Simulation summary

DFT-PBEsol gives Hf2ZrTiN4 [P2/m] (+2% biaxial strain in the (100) plane, other dimensions held) (remark: doubtful) a strain energy of 16.79 meV atom⁻¹.
DFT-PBE gives KHAs2O6 [P21/c] (+3.6% biaxial strain in the (100) plane) a strain energy of 7.351 meV atom⁻¹ and an average in-plane normal stress (+ tensile, − compressive) of 2.017 GPa.
PET-OMat-S (machine-learned potential) gives AuBe5-type ZrNi5 [F-43m] (-0.8% biaxial strain in the (111) plane) a strain energy of 1.682 meV atom⁻¹ and an average in-plane normal stress (+ tensile, − compressive) of -2.746 GPa.
DFT-PBEsol predicts that Cs4ZnCl6 [Im-3m] (-1.5% uniaxial strain along [001]) has a strain energy of 0.623 meV atom⁻¹ and a tension-positive uniaxial stress of -0.233 GPa.
DFT-PBE predicts that zirconium titanate [Cmmm] (+1.5% uniaxial strain along [001]) has a strain energy of 2.621 meV atom⁻¹ and a tension-positive uniaxial stress of 4.810 GPa.
GFN1-xTB (tight binding) gives a sheet of WSe2 (+1% biaxial strain in its plane) a strain energy of 2.371 meV atom⁻¹ and a mean in-plane stress (σxx + σyy)/2 (negative in compression) of 1.187 N/m.
EDIP (force field) predicts that zinc-blende silicon carbide (+2.4% uniaxial strain along [001], other dimensions held) has a strain energy of 7.182 meV atom⁻¹ and a tension-positive uniaxial stress of 9.099 GPa.
MACE-MPA-0 (machine-learned potential) gives a 2D sheet of YCI (+2% uniaxial strain along a shortest lattice vector) a strain energy of 2.607 meV atom⁻¹ and a uniaxial stress as force per unit width (positive for tension) of 1.713 N/m.
DFT-PBE predicts that lead hafnate [R3m] (+1% biaxial strain in the (0001) plane) has a strain energy of 2.283 meV atom⁻¹ and an average in-plane normal stress (+ tensile, − compressive) of 2.694 GPa.
PET-OMat-S (machine-learned potential) predicts that Ti3PtSi4 [Pm] (+1.5% uniaxial strain along [010]) has a strain energy of 1.289 meV atom⁻¹ and a tension-positive uniaxial stress of 1.749 GPa.
DFT-r2SCAN gives Sn3GeTe3Se [R3m] (-2% biaxial strain in the (0001) plane) a strain energy of 3.461 meV atom⁻¹ and an average in-plane normal stress (+ tensile, − compressive) of -0.850 GPa.
DFT-PBE predicts that LiAgClBr [P4/mmm] (+2.4% biaxial strain in the (100) plane, other dimensions held) has a strain energy of 4.952 meV atom⁻¹ and an average in-plane normal stress (+ tensile, − compressive) of 1.682 GPa.
PET-OMAD-S+D3(BJ) (machine-learned potential) predicts that GaAl2As3 [P3m1] (+1.6% uniaxial strain along [1-100]) has a strain energy of 1.700 meV atom⁻¹ and a tension-positive uniaxial stress of 1.562 GPa.
DFT-PBEsol gives Co4GeSi3 [R3] (-0.5% biaxial strain in the (0001) plane) a strain energy of 0.728 meV atom⁻¹ and an average in-plane normal stress (+ tensile, − compressive) of -2.115 GPa.
DFT-PBEsol predicts that half-Heusler TiPtSn [F-43m] (+3% biaxial strain in the (001) plane, other dimensions held) has a strain energy of 33.13 meV atom⁻¹ and an average in-plane normal stress (+ tensile, − compressive) of 8.664 GPa.
MACE-MPA-0 (machine-learned potential) gives Ba3HfTi2O9 [Pmm2] (-0.8% biaxial strain in the (001) plane) a strain energy of 1.714 meV atom⁻¹ and an average in-plane normal stress (+ tensile, − compressive) of -2.484 GPa.
MACE-MPA-0 (machine-learned potential) predicts that Ta3Nb3V2N8 [P3m1] (-0.8% biaxial strain in the (0001) plane) has a strain energy of 2.836 meV atom⁻¹ and an average in-plane normal stress (+ tensile, − compressive) of -5.492 GPa.
Stillinger-Weber (force field) gives Cd4Se3S [P-43m] (-0.5% biaxial strain in the (001) plane) a strain energy of 0.422 meV atom⁻¹ and an average in-plane normal stress (+ tensile, − compressive) of -0.500 GPa.
PET-OMat-S (machine-learned potential) gives chalcopyrite copper indium sulfide (-3% biaxial strain in the (100) plane) a strain energy of 8.677 meV atom⁻¹ and an average in-plane normal stress (+ tensile, − compressive) of -2.165 GPa.
DFT-r2SCAN gives MgCdHg2Te4 [Pmm2] (-0.75% uniaxial strain along [001]) a strain energy of 0.146 meV atom⁻¹ and a tension-positive uniaxial stress of -0.163 GPa.
DFT-PBE predicts that tetragonal lead titanate [P4mm] (-0.8% uniaxial strain along [001]) has a strain energy of 0.171 meV atom⁻¹ and a tension-positive uniaxial stress of -0.214 GPa.
MACE-MPA-0 (machine-learned potential) predicts that HfMoN2 [P3m1] (-2.4% biaxial strain in the (0001) plane) has a strain energy of 18.08 meV atom⁻¹ and an average in-plane normal stress (+ tensile, − compressive) of -11.88 GPa.
DFT-PBEsol predicts that SnSi4Ge5 [Imm2] (-1% biaxial strain in the (001) plane) has a strain energy of 2.228 meV atom⁻¹ and an average in-plane normal stress (+ tensile, − compressive) of -1.462 GPa.
DFT-PBE predicts that GeSi2O6 [C222] (+2.4% biaxial strain in the (001) plane) has a strain energy of 6.087 meV atom⁻¹ and an average in-plane normal stress (+ tensile, − compressive) of 2.762 GPa.